Calculated properties

r2SCAN+rVV10 gives rhombohedral thallium(III) chloride (TlCl3) [R-3c, rhombohedral] a magnetic moment of 0.0 μB/atom.
DFT-r2SCAN gives monoclinic CaHfSiO5 [C2/c, monoclinic] a magnetic moment of 0.0 μB/atom.
DFT-r2SCAN predicts that Ho2PtZn [Fm-3m] (remark: 4f moments left out) has a magnetic moment of 0.0 μB/atom.
HSE06+D3 predicts that monoclinic ZrSn5S12 [P2/m, monoclinic] has a magnetic moment of 0.0 μB/atom.